DFT results

a free-standing (011) film of 8 cation layers cut from monoclinic (P21/c) Hf0.5Zr0.5O2, Hf and Zr in alternate planes, with 1 × (O replaced by NH) on each face per 38 Å² cell by LDA on r2SCAN+rVV10 geometries (remark: not checked against measurements) -> surface energy (mean of both faces, relative to the crystal and free NH3 and H2O at 0 K) 2.2 J/m2, energy relative to the bulk monoclinic (P21/c) phase and free NH3 and H2O at 0 K 639.0 meV per cation, energy change from the bare film (per O replaced by NH, taking up NH3 and giving off H2O, negative if favorable) 0.990 eV